reconstructed F-terminated a-Al$_2$O$_3$ surface, one impact of a neutral 35 eV Ar atom, perpendicular incidence, path 1.32 Å from F lying 0.7 Å above the top and 1.45 Å from Al lying 0.5 Å below the top, slab temperature 0 K
functional: r2SCAN molecular dynamics
remark: one trajectory, not a mean; a learned potential made the glass
max. recoil energy (target F atoms): 6.78 eV